DFT results

| compound | space group | method | remark | formation energy per atom [eV atom⁻¹] |
|---|---|---|---|---|
| In4Al3GaN2As6 | Cm | r²SCAN | - | -0.42 |
| Ba2SrIn2As4 | No. 12 | r²SCAN | - | -1.06 |
| Be2ZnHgS4 | No. 6 | r²SCAN | - | -0.88 |
| Sc2TiAs3 | No. 139 | PBEsol | - | -1.22 |
| Nb3Ru3GeSi2 | No. 189 | LAK | doubtful: it includes the strain energy of another functional's geometry | -0.59 |
| Cd5HgS2Se4 | No. 1 | PBEsol | - | -0.51 |
| MnAsSe4 | C2/m | LDA | doubtful: it includes the strain energy of another functional's geometry | -0.16 |
| KNa2YCl6 | No. 146 | SCAN | doubtful: it includes the strain energy of another functional's geometry | -2.36 |
| MgTa4Rh5 | No. 123 | SevenNet-l3i5 (machine-learned potential) | - | -0.54 |
| Ti5W | Cmmm | WC | - | 0.02 |
| HfGeO4 | I41/amd | OFR2 | - | -2.69 |
| NaLi7O8 | Imm2 | LDA | doubtful: it includes the strain energy of another functional's geometry | -1.63 |
| Mo3CoNi2Si3 | No. 44 | MS-B86bl | doubtful: it includes the strain energy of another functional's geometry | 0.07 |
| Bi2Se3O10 | No. 15 | mBEEF | doubtful: it includes the strain energy of another functional's geometry | -1.08 |
| Sc6Ru3Ir2 | No. 71 | PBEsol | - | -0.63 |
| Co6Pd | No. 166 | PBEsol | - | 0.08 |